Within r2SCAN0, Ga2AuAgS4 [P2221, no. 17] is found to have a theoretical E_g of 2.4 eV.
In3AlSb4 [P2/m] (+3.6% shear strain between [100] and [010]) was studied in HSE06, where its theoretical E_g equals 0.0 eV.